Calculated properties

Task: estimate the DFT-HSE06 result for CeCsTe4 (P4/nbm).
Answer: calculated E_g 0.99 eV

Task: estimate the DFT-HSE06 result for O4V2Zn (P1).
Answer: calculated E_g 2.53 eV

Task: estimate the DFT-HSE06 result for O8SrThV2 (I-4m2).
Answer: calculated E_g 4.58 eV

Task: estimate the r2SCAN+rVV10 result for ordered Cs0.4Na0.2Li0.4I (C2/m).
Answer: calculated E_g 4.59 eV

Task: estimate the r2SCAN+rVV10 result for AsBaSn (P4/nmm).
Answer: calculated E_g 0.00 eV

Task: estimate the DFT-HSE06 result for Tl2TcI2Br4 (C2/m).
Answer: calculated E_g 2.00 eV

Q: What does DFT-r2SCAN give for Bi2PdTi6 (P-62m)?
A: The calculated E_g is 0.00 eV.

Q: What does DFT-HSE06 give for Ca4Ta2O9 (P21/c)?
A: The calculated E_g is 5.61 eV.

Task: estimate the DFT-r2SCAN result for F5ORb2Ta (I4mm).
Answer: calculated E_g 5.83 eV

Task: estimate the DFT-r2SCAN result for Nb3Rh (Pm-3n).
Answer: calculated E_g 0.00 eV
When it is measured, the band gap is 0 eV (A15, a metal, no gap).

Q: What does DFT-r2SCAN give for InMn2S6Tl2 (C2/m)?
A: The calculated E_g is 0.00 eV.

Q: What does r2SCAN+rVV10 give for Br2IZr (Ama2)?
A: The calculated E_g is 0.06 eV.